Formula, Space group, Theory, Remark, Ti2NbNi–Ti2MoNi mixing energy (P4/mmm endmembers as reference) [meV/atom]
Ti6NbMo2Ni3, Cmmm, BLYP, doubtful: it includes the strain energy of another functional's geometry, 7.249